[r2SCAN+rVV10] amorphous In0.78Ga0.17Sn0.05O1.525 (remark: a learned potential made the glass): density = 6.68 g/cc